Calculations on skippenite (Bi2Se2Te) with r2SCAN+D3(BJ) yield a lattice constant a of 4.235 angstrom and a unit cell dimension c of 29.98 angstrom. When it is measured, a = 4.183, c = 29.137 Å (tetradymite-type). With r2SCAN+D3(BJ), we obtain for a P atom occupying a Se lattice site (PSe) (3-fold site) in Sb2SeTe2 (#2) (1 in every 6 substituted) a lattice constant a of 4.161 angstrom, a lattice parameter b of 11.02 angstrom, a unit cell dimension c of 11.32 angstrom, an avg. dopant–NN distance (3 neighbors) of 2.629 angstrom and a change in average atomic volume of -1.171 %. Calculations on an Au atom occupying an Ag lattice site (AuAg) in Ni3AgCu2Sn2 (#115) (1 in every 4 substituted) with r2SCAN yield a lattice constant a of 3.920 angstrom, a unit cell dimension c of 7.273 angstrom, an avg. dopant–NN distance (12 neighbors) of 2.765 angstrom and a change in average atomic volume of 0.073 %. Calculations on an As atom occupying an O lattice site (AsO) (next to 2 Sc and 1 Ta) in wolframite-type ScTaO4 (#13) (1 in every 16 substituted) with HSE06 yield a lattice constant a of 5.114 angstrom, a lattice parameter b of 6.087 angstrom, a unit cell dimension c of 5.053 angstrom, an avg. dopant–NN distance (3 neighbors) of 2.615 angstrom and a change in average atomic volume of 9.790 %. With r2SCAN, we obtain for CdZn6Te7 (#160) a lattice constant a of 4.362 angstrom and a unit cell dimension c of 75.12 angstrom. Calculations on In2Al2P3As (#160) with r2SCAN yield a lattice constant a of 4.055 angstrom and a unit cell dimension c of 79.71 angstrom. With r2SCAN, we obtain for a Pt atom occupying a Ti lattice site (PtTi) in MoSi2-type Ti2Pd (#139) (1 in every 18 substituted) a lattice constant a of 3.108 angstrom, a unit cell dimension c of 9.900 angstrom, an avg. dopant–NN distance (14 neighbors) of 2.969 angstrom and a change in average atomic volume of -0.139 %. With r2SCAN, we obtain for Sc3InAl2N6 (Cm) a lattice constant a of 5.860 angstrom, a lattice parameter b of 3.384 angstrom, a unit cell dimension c of 16.06 angstrom, a density ρ of 4.042 g/cc, an average nearest-neighbour interatomic distance of 2.001 angstrom and an average distance between In and its 4 nearest neighbours of 2.123 angstrom. With HSE06, we obtain for Mn substituting for Mg in Mg2SiO4 (Fd-3m) (1 in 16) a lattice constant a of 8.081 angstrom, an avg. dopant–NN distance (6 neighbors) of 2.130 angstrom and a change in average atomic volume of 0.775 %. Calculations on MnPt8 (#139) with PBEsol yield a lattice constant a of 8.267 angstrom and a unit cell dimension c of 3.894 angstrom. Calculations on cubic Pt3Al with r2SCAN yield a lattice constant a of 3.891 angstrom. Experiment gives it a = 3.876 Å (Cu3Au type). With r2SCAN, we obtain for an As atom occupying a P lattice site (AsP) (5-fold site) in La2Ir2Pt2P3 (#119) (1 in every 12 substituted) a lattice constant a of 4.118 angstrom, a unit cell dimension c of 19.57 angstrom, an avg. dopant–NN distance (5 neighbors) of 2.553 angstrom and a change in average atomic volume of 0.651 %.